## amorphous InGaZnO4, O atom (bonded to 3 In and 1 Ga; 2.81 Å from the defect) at an O vacancy holding two H (charge 0; as two H on metals; the missing O was bonded to 2 In and 1 Zn; nearest metals In at 2.0 Å, In at 2.4 Å, Zn at 3.2 Å, Ga at 3.3 Å and Ga at 3.6 Å)
r2SCAN results
remark: such values missed their lab check; a learned potential made the glass; the sign means little, as η is near 1
oxygen-17 quadrupolar coupling C_Q: 2.40 MHz
quadrupole asymmetry parameter η: 1